Computed values

According to MS-B86bl, a neutral Zn-site vacancy ($\mathrm{V_{Zn}}$) (next to 4 Pd and 4 Zn) in Zn$_{2}$PdTi (space group No. 216) (supercell size: 32 atoms, reference: pure elements) (remark: doubtful: it includes the strain energy of another functional's geometry) has an energy of formation of 2.20 eV.

According to optB86b-vdW, the SnCuPd (001) surface (space group No. 139) (d$_{slab}$ = 6.8 Å) (remark: doubtful) has a mean density of states in a window of roughly ±0.2 eV centred on E$_{F}$ of 0.482 states/eV per atom.